{"formula": "3C-SiC", "sg": "F-43m", "case": "vanadium (V, which isn't a vacancy) on Si's site, 3C polytype, charge -1, spin 1, about Td symmetry, nucleus: Si with 4 C at 1.88 to 1.89 Å, 4.35 Å from the atom with the most spin, mean of 6 alike", "xc": "HSE06", "remark": "the isotropic part lacks core polarization", "²⁹Si A-tensor principal component of least magnitude [MHz]": -0.36, "²⁹Si A-tensor principal component of second-largest magnitude [MHz]": -0.37, "²⁹Si A-tensor eigenvalue of greatest magnitude [MHz]": -0.96}
{"formula": "zinc-blende SiGe", "sg": "F-43m", "case": "Pd on Si's site, an ordered alloy, charge -1, spin 1/2, about C1 symmetry, nucleus: Si with 4 Ge at 2.40 to 2.41 Å, 3.99 Å from the atom with the most spin, mean of 2 alike", "xc": "HSE06", "remark": "not the lowest state that a search found; the ground state is unsure; sensitive to the k-mesh; rough, as it's sensitive to the k-mesh; the isotropic part lacks core polarization", "²⁹Si A-tensor principal component of least magnitude [MHz]": -19.5, "²⁹Si A-tensor principal component of second-largest magnitude [MHz]": -20.5, "²⁹Si A-tensor eigenvalue of greatest magnitude [MHz]": -29.1}
{"formula": "low quartz (SiO2)", "case": "substitutional Ga impurity at the Si site complexed with Cu in an interstitial position (Ga_{Si}–Cu_{i}), charge -1, spin 1/2, about C1 symmetry, nucleus: Si with 4 O at 1.64 to 1.72 Å and 1 Cu at 2.34 Å, 2.34 Å from the atom with the most spin", "xc": "HSE06", "remark": "this charge is never the stable one; the isotropic part lacks core polarization", "²⁹Si A-tensor principal component of least magnitude [MHz]": -278, "²⁹Si A-tensor principal component of second-largest magnitude [MHz]": -281, "²⁹Si A-tensor eigenvalue of greatest magnitude [MHz]": -342}
{"formula": "c-Si", "case": "Au on a lattice site complexed with Cr in an interstitial position (Au_{Si}–Cr_{i}), charge -1, spin 2, about Cs symmetry, nucleus: Si with 4 Si at 2.32 to 2.36 Å, 4.83 Å from the atom with the most spin", "xc": "HSE06", "remark": "sensitive to the k-mesh; the isotropic part lacks core polarization", "²⁹Si A-tensor principal component of least magnitude [MHz]": -12.9, "²⁹Si A-tensor principal component of second-largest magnitude [MHz]": -13.0, "²⁹Si A-tensor eigenvalue of greatest magnitude [MHz]": -15.2}